Calculated properties

PBEsol run on BaUTe4 in C2/m finished: E_form = -0.9 eV/atom